[r2SCAN+rVV10] amorphous SiO₂ with 4.1 OH/nm², reaction O-H* + Ru(acac)2(CO)2 → O-Ru(acac)(CO)2* + Hacac (Ru(acac)2(CO)2 = bis(acetylacetonato)dicarbonylruthenium) at a full inhibitor layer of (dimethylamino)trimethylsilane (bound by SiMe3(NMe2) + H* → SiC3H9* + C2H7N; 2.8 per nm²), less one molecule per cell,, 1.45 nm² supercell (remark: not checked against measurements; one patch of a glass that a learned potential made; the slab has a lower form; the top may be a constrained point on the way into the layer): E_TS − E(separated reactants) = 0.79 eV, transition-state energy difference between the inhibited and uninhibited surfaces (inhibited − uninhibited, each at its best site) = 1.00 eV